DFT-r2SCAN gives glassy (Al$_2$O$_3$)$_{0.567}$(HfO$_2$)$_{0.333}$(Nb$_2$O$_5$)$_{0.1}$ (remark: a learned potential made the glass) a static dielectric constant of 13.9.
DFT-r2SCAN gives glassy (HfO$_2$)$_{0.727}$(Ta$_2$O$_5$)$_{0.212}$(SiO$_2$)$_{0.061}$ (remark: a learned potential made the glass) a static dielectric constant of 19.4.
DFT-r2SCAN predicts that amorphous Ge35Te46Se19 (remark: a learned potential made the glass) has a static dielectric constant of 19.9.
DFT-r2SCAN predicts that glassy Ge$_{49}$S$_{51}$ (at.%) (remark: a learned potential made the glass) has a static dielectric constant of 19.0.
DFT-r2SCAN predicts that glassy Si$_{0.7}$Al$_{0.3}$O$_{0.521}$N$_{0.886}$ (remark: a learned potential made the glass) has a static dielectric constant of 8.46.
DFT-r2SCAN gives glassy (HfO$_2$)$_{0.863}$(Al$_2$O$_3$)$_{0.053}$(ZrO$_2$)$_{0.084}$ (remark: a learned potential made the glass) a static dielectric constant of 19.8.
DFT-r2SCAN predicts that glassy (SnO$_2$)$_{0.732}$(In$_2$O$_3$)$_{0.093}$(GeO$_2$)$_{0.098}$(SiO$_2$)$_{0.077}$ (remark: a learned potential made the glass) has a static dielectric constant of 13.7.
DFT-r2SCAN predicts that glassy (Al$_2$O$_3$)$_{0.351}$(SiO$_2$)$_{0.649}$ (remark: a learned potential made the glass) has a static dielectric constant of 5.96.
DFT-r2SCAN predicts that glassy (SiO$_2$)$_{0.804}$(SrO)$_{0.165}$(Na$_2$O)$_{0.031}$ (remark: a learned potential made the glass) has a static dielectric constant of 5.78.
DFT-r2SCAN gives glassy (In$_2$O$_3$)$_{0.538}$(SnO$_2$)$_{0.385}$(GeO$_2$)$_{0.077}$ (remark: a learned potential made the glass) a static dielectric constant of 15.4.
DFT-r2SCAN predicts that glassy (SnO$_2$)$_{0.817}$(Al$_2$O$_3$)$_{0.183}$ (remark: a learned potential made the glass) has a static dielectric constant of 13.7.
DFT-r2SCAN predicts that amorphous Ti50Zr30Hf20 oxide (remark: a learned potential made the glass) has a static dielectric constant of 25.3.
DFT-r2SCAN predicts that glassy Sn$_8$Ge$_{26}$Te$_{21}$Se$_{45}$ (at.%) (remark: a learned potential made the glass) has a static dielectric constant of 19.6.
DFT-r2SCAN predicts that glassy (Al$_2$O$_3$)$_{0.667}$(MgO)$_{0.233}$(SrO)$_{0.1}$ (remark: a learned potential made the glass) has a static dielectric constant of 9.34.
DFT-r2SCAN gives glassy (HfO$_2$)$_{0.65}$(SiO$_2$)$_{0.19}$(SrO)$_{0.16}$ (remark: a learned potential made the glass) a static dielectric constant of 13.5.
DFT-r2SCAN gives amorphous Si63Al17Ca10Ge10 oxide (remark: a learned potential made the glass) a static dielectric constant of 5.70.
DFT-r2SCAN gives glassy Si$_{0.87}$Ca$_{0.13}$O$_{0.355}$N$_{1.01}$ (remark: a learned potential made the glass) a static dielectric constant of 8.45.
DFT-r2SCAN gives glassy (HfO$_2$)$_{0.529}$(TiO$_2$)$_{0.413}$(Al$_2$O$_3$)$_{0.058}$ (remark: a learned potential made the glass) a static dielectric constant of 21.9.
DFT-r2SCAN predicts that glassy (BaO)$_{0.441}$(SiO$_2$)$_{0.429}$(La$_2$O$_3$)$_{0.13}$ (remark: a learned potential made the glass) has a static dielectric constant of 13.3.
DFT-r2SCAN gives glassy (In$_2$O$_3$)$_{0.399}$(SnO$_2$)$_{0.294}$(ZnO)$_{0.182}$(HfO$_2$)$_{0.126}$ (remark: a learned potential made the glass) a static dielectric constant of 16.4.
DFT-r2SCAN predicts that glassy (HfO$_2$)$_{0.5}$(ZrO$_2$)$_{0.31}$(SiO$_2$)$_{0.19}$ (remark: a learned potential made the glass) has a static dielectric constant of 17.3.
DFT-r2SCAN gives amorphous Si42Al23Zr23B12 oxynitride with 44% N (remark: a learned potential made the glass) a static dielectric constant of 10.7.
DFT-r2SCAN gives amorphous As25In14Sb10Se51 (remark: a learned potential made the glass) a static dielectric constant of 18.7.
DFT-r2SCAN gives glassy (SiO$_2$)$_{0.791}$(SrO)$_{0.139}$(Y$_2$O$_3$)$_{0.07}$ (remark: a learned potential made the glass) a static dielectric constant of 6.74.